Computed values

Within GGA-PBEsol, the band of the symmetric N-H stretch of hydrogen-bonded NH2 bonded to Si (one mode per cell) at the reacting site after the step N-H* + HfCl4 → N-HfCl3* + HCl on amorphous Si₃N₄ surface carrying 4.3 × 10¹⁴ NH₂/cm² and 4.3 × 10¹⁴ NH/cm² (1.2 nm² cell) (remark: not checked against measurements; one small patch, and a learned potential made the glass; the product may have lower forms) is found to have an infrared intensity per cell for polarization perpendicular to the surface of 40 km/mol.
The band of the bend of OH bonded to Si (the highest in wavenumber of 3 such; one mode per cell) at the reacting site before the step O-H* + SiMe2(NMe2)2 → O-SiMe(NMe2)2* + CH4 on amorphous SiO2 with 4.1 OH per nm² (1.5 nm² cell) was studied in GGA-PBEsol (remark: not checked against measurements; one small patch, and a learned potential made the glass; rough, from few k-points), where its sum of the two in-plane components of the infrared intensity per cell equals 200 km/mol.
Within GGA-PBEsol, the band of the scissor of CH2 bonded to two C (mixed with the antisymmetric deformation of CH3 bonded to C; one mode per cell) at the reacting site after the step Si-H* + Si(nPr)Cl3 → Si-Si(nPr)Cl2* + HCl on dimerized Si(100) slab (2×1 reconstruction, one terminal H per dimer atom) (1.2 nm² cell) (remark: not checked against measurements; the product may have lower forms) is found to have an infrared intensity per cell for polarization perpendicular to the surface of 0.1 km/mol.
The band of the symmetric C-H stretch of CH3 bonded to Ir (one mode per cell) at the reacting site before the step Me* + H* → CH4 (earlier: CH4 dissociates at a bond to H) on bare (111)-oriented Ir (1.0 nm² cell) was studied in rev-vdW-DF2 (remark: not checked against measurements), where its infrared intensity per cell for polarization perpendicular to the surface equals 3.1 km/mol.
The band of the O-H stretch of hydrogen-bonded OH bonded to Ga and In (one mode per cell) at the reacting site after the step O-GaMe2* + H2O → O-GaMe(OH)* + CH4 (earlier: GaMe3 binds at O-H and loses Me as CH4) on amorphous InGaZnO₄ with a surface OH density of 6.9 nm⁻² (1.2 nm² cell) was studied in rev-vdW-DF2 (remark: not checked against measurements; one small patch, and a learned potential made the glass; the product may have lower forms), where its infrared intensity per cell for polarization perpendicular to the surface equals 3.5 km/mol.
The band of the bend of CH bonded to two C and Ru (the 5th highest in wavenumber of 6 such; 2 modes per cell) at the reacting site after the step O-H* + RuCp2 → O-Ru(C5H5)* + CpH on hydroxylated m-HfO₂(1̄11) surface (OH coverage: 2.3 nm⁻² terminal, 2.3 nm⁻² bridging) (1.3 nm² cell) was studied in GGA-PBEsol (remark: not checked against measurements; the product may have lower forms; rough, from few k-points), where its sum of the two in-plane components of the infrared intensity per cell equals 21 km/mol.
The band of the Mo-C stretch of C bonded to three Mo and O (one mode per cell) at the reacting site after the step Ru(dmbd)(CO)3 → Ru(dmbd)(CO)2* + CO* (dmbd = 2,3-dimethylbutadiene) on bare (110)-oriented Mo (1.1 nm² cell) was studied in r2SCAN+rVV10 (remark: not checked against measurements; the product may have lower forms), where its infrared intensity per cell for polarization perpendicular to the surface equals 0.2 km/mol.
Within r2SCAN+rVV10, the band of the antisymmetric deformation of CH3 bonded to C (the higher in wavenumber of 2 such; 3 modes per cell) at the reacting site after the step AlMe2(OiPr) → AlMe(OiPr)* + Me* on bare (0001)-oriented Ru (1.0 nm² cell) (remark: not checked against measurements; the product may have lower forms) is found to have an infrared intensity per cell for polarization perpendicular to the surface of 3.6 km/mol.
The band of the symmetric C-H stretch of CH2 bonded to two C (one mode per cell) at the reacting site after the step O-H* + Si(nPr)Cl3 → O-Si(nPr)Cl2* + HCl on hydroxylated (0001) surface of α-Al₂O₃ at a bridging OH coverage of 15.3 nm⁻² (1.4 nm² cell) was studied in GGA-PBEsol (remark: not checked against measurements; the product may have lower forms; rough, from few k-points), where its sum of the two in-plane components of the infrared intensity per cell equals 10 km/mol.
Within r2SCAN+rVV10, the band of the wag of SH2 bonded to Zn (mixed with the rock of SH2 bonded to Zn; the higher in wavenumber of 2 such; one mode per cell) at the reacting site after the step S-H* + HfCl4 → S-HfCl3* + HCl on ZnS(110) (B3 structure) with a partially dissociated H₂S layer (1:1 with surface Zn, one-third present as SH + H) (1.2 nm² cell) (remark: not checked against measurements; the product may have lower forms) is found to have an infrared intensity per cell for polarization perpendicular to the surface of 3.2 km/mol.